Simulation summary

At the r²SCAN+rVV10 with HSE06 band edges level, a technetium(0001) [P63/mmc] contact to aluminum fluoride (0001) [R-3c] (remark: this method failed a lab check: a barrier's change between two metals on one substrate) shows a barrier height Φ_Bn of 4.30 eV and a barrier height Φ_Bp of 6.44 eV.

At the r²SCAN+rVV10 level, InGaSb2(100) [P-4m2] [zincblende (110)] on top of beryllium telluride (110) [F-43m] shows a separation work of 0.343 J m-2, a shortest interfacial contact distance of 2.33 Å and an interface dipole (ID) of -0.0300 eV.

At the r²SCAN+rVV10 level, hafnium disulfide (0001) [P-3m1] on top of copper zinc silicon sulfide (010) [Pmn21] shows a separation work of 0.341 J m-2, a shortest interfacial contact distance of 2.40 Å and an interface dipole (ID) of 0.146 eV.

According to r²SCAN+rVV10, Bi(0001) on TiO2(001) (anatase structure) has an interlayer distance at the interface of 2.57 Å.

According to r²SCAN+rVV10, cobalt monoboride (210) [Pnma] on top of tungsten diselenide (0001) [P63/mmc] (remark: this method failed a lab check: work of separation) has a separation work of 0.602 J m-2.

According to r²SCAN+rVV10, titanium nitride (100) [Fm-3m] on top of iron trigallide (101) [P42/mnm], lattice match 2 (remark: this method failed a lab check: work of separation) has a separation work of 1.74 J m-2.

According to r²SCAN+rVV10, silicon(100) [Fd-3m] on top of InGaP2(112) [P-4m2] [zincblende (110)], lattice match 3 has a separation work of 1.68 J m-2, a shortest interfacial contact distance of 2.28 Å and an interface dipole (ID) of -0.0220 eV.

At the r²SCAN+rVV10 with HSE06 band edges level, indium antimonide (110) [F-43m] covered by Ca2AsI(10-14) [R-3m] shows a valence band step from InSb to Ca2AsI of -0.656 eV and a conduction band step from InSb to Ca2AsI of 1.36 eV.

At the r²SCAN+rVV10 level, tantalum carbide (100) [Fm-3m] on top of terbium monotelluride (100) [Fm-3m] shows a separation work of 1.37 J m-2, a shortest interfacial contact distance of 2.45 Å and a contact potential difference of 0.207 eV.

According to r²SCAN+rVV10 with HSE06 band edges, ruthenium diselenide (100) [Pa-3] covered by sodium bromide (100) [Fm-3m] has a valence band step from RuSe2 to NaBr of -1.84 eV and a conduction band step from RuSe2 to NaBr of 2.27 eV.

At the r²SCAN+rVV10 level, SrPd5(10-10) [P6/mmm] on top of KNdS2(0001) [R-3m], lattice match 3 (remark: this method failed a lab check: work of separation) shows a separation work of 0.412 J m-2.

At the r²SCAN+rVV10 level, AlInAs2(112) [P-4m2] [zincblende (110)] on top of molybdenum disulfide (0001) [P63/mmc] shows a separation work of 0.253 J m-2, a shortest interfacial contact distance of 3.30 Å and an interface dipole (ID) of -0.120 eV.